| Crystal | System | Method | Remark | Built-in voltage (ΦBn,top − ΦBn,bottom)/q at D = 0 [V] |
|---|---|---|---|---|
| shorted capacitor of wurtzite Al0.67Sc0.33N (0001) on Pt(111) and under Zr-ended ZrN(111) | 8 cation planes thick, ordered alloy with zigzag chains of the rarer cation, fcc Pt and rock-salt ZrN strained to fit the film, abrupt single-domain model | r2SCAN+rVV10 | not checked against measurements; such voltages were far off in lab checks, mostly with the wrong sign | -1.27 |
| polar Pca2_1 HfO2(001) slab between the (110) faces of two molybdenum electrodes shorted together | 8 cation planes thick, bcc Mo strained to fit the film, abrupt single-domain model, polarization counted from cubic fluorite, with 1 O removed for each outermost cation at its top interface | TASK on r2SCAN+rVV10 geometries | not checked against measurements; such voltages were far off in lab checks, mostly with the wrong sign | -1.09 |
| polar Pca2_1 ZrO2(111) slab between the (0001) faces of two ruthenium electrodes shorted together | 6 cation planes thick, hcp Ru strained to fit the film, abrupt single-domain model, polarization counted from cubic fluorite, with 1/2 N added for each outermost cation at its top interface | PBEsol on r2SCAN+rVV10 geometries | not checked against measurements; such voltages were far off in lab checks, mostly with the wrong sign | 0.15 |
| polar Pca2_1 Hf0.5Zr0.5O2(001) slab between the (110) faces of two molybdenum electrodes shorted together | 8 cation planes thick, ordered alloy, bcc Mo strained to fit the film, abrupt single-domain model, polarization counted from cubic fluorite, with Zn in place of all the outermost cations and 1 O removed for each outermost cation at its top interface | LDA on r2SCAN+rVV10 geometries | not checked against measurements; such voltages were far off in lab checks, mostly with the wrong sign | 0.58 |
| metal-ferroelectric-metal stack of (111)-oriented Pca2_1 Hf0.5Zr0.5O2 and Ir(111) electrodes at zero bias | 6 cation planes thick, ordered alloy, fcc Ir strained to fit the film, abrupt single-domain model, polarization counted from cubic fluorite, with 1/2 H added for each outermost cation at its top interface | RPBE on r2SCAN+rVV10 geometries | not checked against measurements; such voltages were far off in lab checks, mostly with the wrong sign | -0.08 |
| polar Pca2_1 Hf0.5Zr0.5O2(001) slab between the Ti faces of two TiN(111) electrodes shorted together | 8 cation planes thick, ordered alloy, rock-salt TiN strained to fit the film, abrupt single-domain model, polarization counted from cubic fluorite, with W in place of all the outermost cations and 1 O added for each outermost cation at its top interface | LDA on r2SCAN+rVV10 geometries | not checked against measurements; sensitive to spin; such voltages were far off in lab checks, mostly with the wrong sign | 1.50 |
| w-Al0.67Sc0.33N(0001) capacitor (Mo(110) electrodes, shorted, V = 0) | 8 cation planes thick, ordered alloy with zigzag chains of the rarer cation, bcc Mo strained to fit the film, single domain, with Mg in place of all the outermost cations at its top interface | LDA on r2SCAN+rVV10 geometries | not checked against measurements; an interface reacted; such voltages were far off in lab checks, mostly with the wrong sign | 0.22 |
| short-circuited RuAl(110)/Hf0.5Zr0.5O2(001)/RuAl(110) capacitor with a ferroelectric Pca2_1 film | 8 cation planes thick, ordered alloy, CsCl-type RuAl strained to fit the film, abrupt single-domain model, polarization counted from cubic fluorite, with 1/2 O removed for each outermost cation at its top interface | RPBE on r2SCAN+rVV10 geometries | not checked against measurements; such voltages were far off in lab checks, mostly with the wrong sign | -0.18 |
| polar Pca2_1 ZrO2(001) slab between the (110) faces of two tungsten electrodes shorted together | 8 cation planes thick, bcc W strained to fit the film, abrupt single-domain model, polarization counted from cubic fluorite, with 1/2 O added for each outermost cation at its top interface | TASK on r2SCAN+rVV10 geometries | not checked against measurements; such voltages were far off in lab checks, mostly with the wrong sign | -0.34 |
| a shorted capacitor of polar (Pca21) Hf0.5Zr0.5O2 (001) between W(110) electrodes | 8 cation planes thick, ordered alloy, bcc W strained to fit the film, abrupt single-domain model, polarization counted from cubic fluorite, with Sr in place of all the outermost cations and 1 O removed for each outermost cation at its top interface | r2SCAN+rVV10 | not checked against measurements; such voltages were far off in lab checks, mostly with the wrong sign | -0.21 |
| polar Pca2_1 HfO2(111) slab between the (0001) faces of two ruthenium electrodes shorted together | 6 cation planes thick, hcp Ru strained to fit the film, abrupt single-domain model, polarization counted from cubic fluorite, with 1/2 O added for each outermost cation at its top interface | TASK on r2SCAN+rVV10 geometries | not checked against measurements; such voltages were far off in lab checks, mostly with the wrong sign | 0.50 |
| w-Al0.67Sc0.33N(0001) capacitor (W(110) electrodes, shorted, V = 0) | 8 cation planes thick, ordered alloy with zigzag chains of the rarer cation, bcc W strained to fit the film, abrupt single-domain model, with 2/3 N added for each outermost cation at its top interface | PBEsol on r2SCAN+rVV10 geometries | not checked against measurements; an electrode reconstructed; such voltages were far off in lab checks, mostly with the wrong sign | 0.70 |